DFT results

* Mg2Zn (space group P6222): r2SCAN mean Bader basin volume V_Bader of Mg 9.9 Å^3, mean Bader basin volume V_Bader of Zn 38.6 Å^3
* Ba₃Hf₂O₇ (space group I4/mmm): r2SCAN mean Bader basin volume V_Bader of Ba 23.4 Å^3, mean Bader basin volume V_Bader of Hf 9.8 Å^3, mean Bader basin volume V_Bader of O 14.3 Å^3